DFT results

Task: estimate the harmonic transition-state theory on r2SCAN+rVV10//rev-vdW-DF2 result for the reaction CH3CC* → CH3C* + C* on Ir(111) (remark: the same calculation in rev-vdW-DF2 missed its lab check on barriers; the saddle has no imaginary mode on a rigid slab; the barrier may be too low, as DFT didn't follow the whole path).
Answer: lg(k_fwd/s⁻¹) at 200 °C 5.4, lg(k_fwd/s⁻¹) at 300 °C 6.7, lg(k_fwd/s⁻¹) at 400 °C 7.6 and log10 kb (s⁻¹ per site, unit coverages) at 300 °C -0.3